hexagonal HfSiC2 (P6_3mc), pressure: 6 GPa | PET-OMAD-S (machine-learned potential) | atomic volume 12.6 A^3/atom